First-principles data

## orthorhombic Hf₃FeZn₂ [No. 65]
r2SCAN results
states at the Fermi level: 0.53 per eV per atom

## monoclinic Cu₂ScSe₃ [No. 12]
r2SCAN results
states at the Fermi level: 0.50 per eV per atom

## Y3Pt7Ag2 [R-3m]
r2SCAN results
states at the Fermi level: 0.58 per eV per atom

## monoclinic Ba₆AgSe₂I₃ [No. 12]
r2SCAN+rVV10 results
states at the Fermi level: 0.30 per eV per atom

## orthorhombic La₁₂GeSi₅ [No. 71]
r2SCAN results
states at the Fermi level: 0.73 per eV per atom

## HfPt6Cu [P4/mmm]
r2SCAN results
states at the Fermi level: 0.88 per eV per atom

## rhombohedral Zr₂V₃Ni [No. 166]
r2SCAN results
states at the Fermi level: 0.98 per eV per atom

## CuZn2F8 [C2/m]
r2SCAN results
states at the Fermi level: 0.21 per eV per atom

## trigonal Ac₃ZnFe₂O₉ [No. 164]
r2SCAN+U results
states at the Fermi level: 0.11 per eV per atom

## monoclinic Y₄Pt₃Ag [No. 6]
r2SCAN results
states at the Fermi level: 0.60 per eV per atom

## orthorhombic Ti₄Mn₃Ru [No. 47]
r2SCAN results
states at the Fermi level: 0.65 per eV per atom

## cubic CaYAgSn [No. 216]
r2SCAN results
states at the Fermi level: 0.39 per eV per atom